1. SrLaCuSe3 in Cmcm: r2SCAN with spin–orbit coupling spin-orbit split-off energy 0.15 eV, valence-band spin splitting 0.00 meV, VB spin-splitting coefficient α 0.00 eV Å, spin-orbit-induced spin splitting in the conduction band 0.00 meV, CB spin-splitting coefficient α 0.00 eV Å
2. Y2Te3 in R-3: r2SCAN with spin–orbit coupling spin-orbit split-off energy 0.91 eV, valence-band spin splitting 0.00 meV, VB spin-splitting coefficient α 0.00 eV Å, spin-orbit-induced spin splitting in the conduction band 0.00 meV, CB spin-splitting coefficient α 0.00 eV Å